Computed values

At the r²SCAN level, an In atom (bonded to 7 O; 3.62 Å from the defect) at interstitial H (charge -1; as H on metal; nearest metals In at 2.0 Å, In at 2.0 Å, Ga at 3.0 Å, Ga at 3.2 Å and In at 3.5 Å) in a-In-Ga-O (cation ratio In:Ga = 2:1) (remark: not checked against measurements; a learned potential made the glass; usually not the lowest form at this charge; includes a lasting rearrangement of the glass; without the cell's charged background, about 0.2 eV higher per unit of positive charge; with the core hole its sign may differ) shows an initial-state In 1s binding-energy shift (relative to its element's mean in the defect-free film) of -0.33 eV and an initial-state In 1s binding-energy shift (relative to the same atom without the defect) of 0.00 eV.